DFT results

r2SCAN ΔSCF on r2SCAN+rVV10 geometries gives a surface O atom (bonded to 3 La, and to Hf of the adsorbate; 0.3 Å below the adsorbate-free surface's top heavy atom) beside the adsorbed product of the step O-H* + O-Hf(C5H5)(NMe2)2* → (O)2Hf(C5H5)(NMe2)* + HNMe2 (earlier: HfCp(NMe2)3 binds at O-H and loses NMe2 as HNMe2) on hydroxylated hexagonal La₂O₃(0001) (10.0 OH/nm²) (θ = 0.83 nm⁻²) (remark: its lab check passed, but had no case like this; one of several forms of this termination; the surface is metastable, as it has a lower form; the substrate's O line converged slowly; the product may have lower forms) an O 1s XPS shift due to initial-state effects, measured from the substrate's own peak of 0.75 eV.
RPBE on r2SCAN geometries predicts that dissolved Be in Au in Fm-3m (remark: the same calculation in r2SCAN missed its lab check on differences between solutes) has an equilibrium E_a for diffusion via vacancies, from the ground-state site of 0.31 eV.
r²SCAN predicts that an interstitial Na atom (Naᵢ) in luzonite-type Ga₀.₇₅Al₀.₂₅As (atomically ordered alloy) has a Q_Bader(Na), q = +1 of 0.79 e.
PBE0-D3(BJ) on r2SCAN+rVV10 geometries predicts that the reaction Ge-O + HCl → Ge-Cl + H-O of one molecule with one Ge-O bond in GeO₂ in non-crystalline form (single site chosen for a low-energy product: bond length 1.74 Å, Ge under attack with 4 O neighbors, departing O with 2 Ge neighbors and a bond angle of 136°) (remark: a learned potential made the glass) has a calculated zone-center band gap of the bare supercell before adding the molecule of 6.01 eV and a calculated cell bandgap at the Γ point with the molecule adjacent, prior to reaction of 5.39 eV.
r2SCAN+rVV10 with PBEsol's Born charges and ε∞ predicts that Zr-site co-substituted BaZrO₃ perovskite (1 Y + 1 Ta, 8-f.u. cell) (minimum-energy arrangement found, unstressed, SG P4/m, axes of the pseudocubic cell labeled a ≤ b ≤ c, single domain, T = 0 K, fixed strain) (remark: not checked against measurements) has an effective k value along b over ±1 MV/cm of 60.9, a change in polarization along b on applying 1 MV/cm of 5.30 μC cm⁻² and a stored energy density ∫E dP from 0 to 1 MV/cm along b of 2.58 J/cm³.
ωB97M-V//ωB97X-D3(BJ) gives the gas-phase dissociation ScH(NEtMe)2⁻ → ScH(NEtMe) + NEtMe⁻ (remark: not checked against measurements) an energy of dissociation at 0 K of 3.44 eV.
r2SCAN ΔSCF on r2SCAN+rVV10 geometries gives a Hf atom (bonded to 10 C and 2 Cl) of intact adsorbed HfCp2Cl2 on bare TiN(100) (coverage 0.86 per nm²) (remark: its lab check passed, but had no case like this; its calibration, in a metal, may not carry over; a charge-transfer final state, so the main line may lie higher; less sure for a transition metal in a compound) a Hf 4f7/2 binding energy (referenced to the Fermi level, calibrated to one measured line) of 15.73 eV.
harmonic transition-state theory on RPBE//rev-vdW-DF2 predicts that the reaction AlH3(N(CH3)3)* → AlH2(N(CH3)3)* + H* on Al-terminated Al3Ti(110) precovered with 17.1 Al per nm² (1.4 nm² of surface per periodic cell) (remark: the saddle has no imaginary mode on a rigid slab; may be too fast, as any rise to the separated fragments isn't counted) has a decadic logarithm of the forward rate coefficient in s⁻¹ at 200 °C of 11.0, a decadic logarithm of the forward rate coefficient in s⁻¹ at 300 °C of 11.4, a decadic logarithm of the forward rate coefficient in s⁻¹ at 400 °C of 11.7 and a reactive sticking coefficient at 300 °C (log10) of -5.3.
HISS predicts that a near-interface H-decorated C_Si defect in the polar-face SiO₂/4H-SiC stack (in the 4H-SiC, 1.4 Å away from interface 2 with SiO₂, C face (0001̄)) (remark: one site in one model; one charge is only metastable; includes a wider rearrangement of the stack; its depth differs with its charge; the same calculation in HSE06 missed its lab check) has a trap energy E_T − E_V for the +2/+1 transition, with E_V of 4H-SiC of -0.24 eV.
HSE gives Rh on Ca's site in CaF2 in Fm-3m a spectral width of the emission at room temperature (h⁺ capture, initial q = -1) of 0.81 eV.
LAK on r2SCAN geometries gives an O atom (neighbours Ga at 1.87 Å (which has 4 O), Zn at 1.97 Å (4 O), Zn at 2.03 Å (4 O), Zn at 2.43 Å (5 O); 2.29 Å from the defect) at an O vacancy (charge +2; the missing O was bonded to 1 Ga and 2 Zn; nearest metals Zn at 2.0 Å, Ga at 2.0 Å, Zn at 2.2 Å, Ga at 3.2 Å and Zn at 3.2 Å) in amorphous Ga-Zn-O with Ga:Zn = 1:2 (remark: such values missed their lab check; a learned potential made the glass; includes a lasting rearrangement of the glass) a C_Q (e²qQ/h) of ¹⁷O of 3.99 MHz and a η_Q of 0.80.
r²SCAN predicts that SiGe (F-43m) with 6.25% of the Si atoms replaced by Be (1.5×10²¹ cm⁻³) (periodically doped ordered alloy, neutral impurities, r2SCAN cell parameters from before doping, excluding SOC) (remark: not checked against measurements) has an E_c(L) − E_CBM in the undoped host of 0.421 eV and a doping-induced shift of the L valley relative to the conduction band edge of 0.037 eV.
rev-vdW-DF2 with HSE06 band edges predicts that Sb on Al's site in Ga7AlAs8 in F-43m (an ordered alloy, with the pure elements as reservoirs) (remark: not checked against measurements) has a defect formation energy E^f for a mid-gap Fermi level of 2.72 eV and a defect charge state q (E_F at midgap) of 1 e.
rev-vdW-DF2 gives the reaction SiH3N(CH3)2* → N(CH3)2* + SiH3* on Si-terminated PtSi(011) (axes b < a < c) precovered with 3.8 CH3 per nm² (1.58 nm² cell) (remark: this method missed its lab check on clean surfaces' barriers; any barrier to entering the layer is left out) a transition-state energy relative to the gas-phase reactant of -0.66 eV.
HSE06 ΔSCF on r2SCAN+rVV10 geometries gives a C atom (in C5H7O2; bonded to O and 2 C; one of 2 alike) of reacted acetylacetone (enol) (split into C5H7O2 (on Ga) and H (on O)) on hydroxylated β-Ga₂O₃(010) (5.8 terminal OH/nm², 5.8 bridging OH/nm²) (θ = 0.73 nm⁻²) (remark: not checked against measurements; other products may be lower) a core-electron binding-energy shift of C 1s relative to C bonded to O and 2 C in Hacac vapour, C–O 1.25 Å, C–C 1.43 to 1.50 Å of -0.69 eV.
HSE gives a substitutional Te atom paired with a substitutional Al atom (Te_Si–Al_Si) in c-Si (charge 0, spin 1/2, about C3v symmetry, nucleus: Si with 4 Si at 2.36 Å, 4.49 Å from the atom with the most spin, mean of 3 alike) (remark: the cell is far too small for this state; the isotropic part lacks core polarization) an isotropic part of the ²⁹Si hyperfine tensor of -21.2 MHz and a ²⁹Si anisotropic HFCC A_aniso (A∥ = A_iso + 2A_aniso) of 0.06 MHz.
r2SCAN+rVV10//rev-vdW-DF2 gives H loss from SiHCl₃* to give SiCl₃* and H* on the Si-terminated (112) facet of tetragonal-phase MoSi₂ already carrying 14.5 F adatoms per nm² (1.24 nm² of surface per periodic cell) (remark: the same calculation in rev-vdW-DF2 missed its lab check on clean surfaces' barriers; the layer has a lower arrangement that the search missed; the surface itself rearranges; the layer rearranges into a higher form than its reference, and a lower one may exist; may include a further rebuilding of the surface) a transition-state energy relative to the gas-phase reactant of 1.17 eV and a change in apparent activation energy relative to the clean surface, both measured from the gas phase of 0.99 eV.
r2SCAN with half a core hole predicts that an O atom (neighbours Zn at 1.92 Å (which has 4 O), In at 2.08 Å (5 O), Zn at 2.14 Å (4 O), In at 2.20 Å (6 O)) in amorphous In-Zn oxide (In:Zn = 1:2) (defect-free, quenched sample 2, 1 eV broadening, energy scale calibrated to ZnO's measured peak) (remark: not checked against measurements; a learned potential made the glass) has a cross section at the 1st of 4 maxima in the O K-edge NEXAFS spectrum of 1.00 Mb, an O K-edge XAS peak cross-section (peak 2 of 4) of 0.94 Mb, an O K-edge XAS peak height (absolute cross section, 3rd of 4 peaks) of 0.84 Mb and a maximum cross-section of the 4th of 4 peaks in the O K-edge absorption spectrum of 0.71 Mb.
LAK on r2SCAN geometries gives an O atom (bonded to 2 Ga and 1 Zn; 2.54 Å from the defect) at an O vacancy holding two H (charge 0; as two H on metals; the missing O was bonded to 3 Ga and 1 Zn; nearest metals Ga at 1.7 Å, Ga at 2.0 Å, Ga at 2.4 Å, Zn at 2.7 Å and Ga at 3.5 Å) in a-InGaZnO (In:Ga:Zn = 1:4:1) (remark: such values missed their lab check; a learned potential made the glass) a C_Q (e²qQ/h) of ¹⁷O of 5.41 MHz.
DFT-LDA gives rutile-phase TiO₂ containing 3 Sb and 1 Li in place of Ti atoms per 16 formula units (lowest-energy configuration in the search, zero-stress geometry, symmetry C2, a ≤ b along the parent rutile axes) (remark: the same calculation in PBEsol on the r2SCAN+rVV10 structure missed its lab check; the rutile cell can't hold a distortion that may lower it) an optical relative permittivity parallel to a of 6.13, an ε_∞ along b of 6.19 and an electronic (ion-clamped) permittivity along c of 7.23.
LAK on r2SCAN geometries predicts that an In atom (neighbours O at 2.08, 2.21, 2.23, 2.24, 2.25 and 2.25 Å; nearest metal Zn at 3.08 Å; 5.99 Å from the defect) at an O vacancy holding one H (charge 0; as H on metal; the missing O was bonded to 1 In, 1 Ga and 2 Zn; nearest metals Ga at 1.9 Å, Zn at 2.0 Å, Zn at 2.3 Å, In at 2.8 Å and Ga at 3.6 Å) in amorphous In-Ga-Zn oxide (In:Ga:Zn = 1:3:6) (remark: not checked against measurements; a learned potential made the glass; it may ionize in a larger cell; the isotropic part lacks core polarization; this form is never the stable one in HSE06) has a ¹¹⁵In isotropic hyperfine coupling constant of 41.4 MHz, a ¹¹⁵In hyperfine coupling tensor principal component (smallest in magnitude) of 41.1 MHz, a middle eigenvalue of the In-115 hyperfine matrix (ordered by magnitude) of 41.3 MHz and a ¹¹⁵In hyperfine interaction along the principal axis of strongest coupling of 41.8 MHz.
r²SCAN gives GaN (wurtzite), Mg content 12.5% and Ge content 12.5% of cation sites (no applied stress, one quasirandom Ga₃₆Mg₆Ge₆N₄₈ supercell, single-domain homogeneous reversal by way of the h-BN-type structure) (remark: not checked against measurements) a transition-state energy for polarization switching, relative to the initial polar state of 422.6 meV per formula unit, a relative energy of the reversed state (initial state = 0, dopants not redistributed) of 0.1 meV per formula unit and a switched charge density along c divided by two (P_s) of 132.0 μC cm⁻².
HSE predicts that interstitial O near the interface of HfO2/SiO2 on Si(110) (1.1 Å into the amorphous HfO2 from interface 3, the second interface of SiO2 with HfO2, bonded to 3 Hf + 1 O at charge 0, bonded to 2 Hf at charge -2) (remark: one site in one model) has a total spin moment in charge state -1 of 1 μ_B, a shortest interatomic distance from the O atom to a bonded neighbour, Hf, charge state -1 of 2.142 Å, an IAO charge on the oxygen atom (q = -1) of -0.62 e and a maximum Hirshfeld spin moment on a single atom (O), charge state -1 of 0.52 μ_B.
ωB97M-V/SMD//B3LYP-D4 gives Si–O bond cleavage in Si(OH)F₂-OSiH₃ (SiO₂ cluster model) by two HF molecules in aqueous solution (extra explicit H2O: 3, etchant: 1 mol/L, preassociated, mechanism: associative) (remark: this method missed its lab check) a Gibbs energy change ΔG for forming the prereaction complex from the separated reactants at 25 °C of 25.4 kJ/mol.